Computed values

formula; system; theory; remark; integrated s spin density within the atom's PAW sphere [electrons]; p-projected spin density integrated over the atomic PAW sphere [electrons]; d-projected spin population within the atomic PAW sphere [electrons]
amorphous InGaZnO4; "Ga atom (neighbours O at 1.84, 1.85, 1.88 and 1.89 Å; nearest metal Ga at 3.06 Å; 2.32 Å from the defect) at interstitial H (charge 0; as H on metal; nearest metals Zn at 2.0 Å, Ga at 2.3 Å, Ga at 2.5 Å, Zn at 2.6 Å and Zn at 2.7 Å)"; HSE06 on r2SCAN geometries; "a learned potential made the glass; the structure isn't a minimum in HSE06; this form is never the stable one in HSE06"; -0.004; -0.005; 0.001